r2SCANh gives Sr₇Cu₁₆CdSi₈Se₃₂ (space group C2) a volume of 24 Å3/atom.
r2SCAN meta-GGA gives ScW₃N₆ (space group P6₃/mcm) a volume of 10 Å3/atom.
r2SCAN meta-GGA gives ErHfN2 (space group P63/mmc) (remark: 4f moments left out; the magnetic order is undecided) a net magnetic moment μ of 0.1 μB/atom.
r2SCAN meta-GGA gives Mn2FeRh4Sb (space group Pmmn) a volume of 15 Å3/atom.
r2SCAN+rVV10 predicts that Be₂TeSe (space group Cmmm) has a volume of 21 Å3/atom.
r2SCAN meta-GGA predicts that a neutral oxygen vacancy in Mg₄Mo₆O₁₅ (space group Fmm2) (O-rich) has a defect formation energy of 4.7 eV.
r2SCAN meta-GGA gives TiNb3Al8 (space group I4/mmm) a volume of 16 Å3/atom.
r2SCAN+rVV10 predicts that a PbSn₃Nb₄O₁₂F₄(100) slab (space group P-1) has a VBM depth below vacuum of 6.6 eV.
r2SCAN meta-GGA predicts that Ta₄C₃N (space group I4/mmm) has a ΔEf of -0.8 eV/atom.
r2SCAN+rVV10 predicts that the (001) surface of InSn2Te2Br (space group P21/m) has a surface energy per unit area of 0.3 J/m^2.
r2SCAN meta-GGA predicts that FeCoBe4 (space group F-43m) has a volume of 9 Å3/atom.
r2SCAN meta-GGA predicts that a Ca₂Th₂Ge₃(211) slab (space group I2₁3) has a surface energy per unit area of 1.1 J/m^2.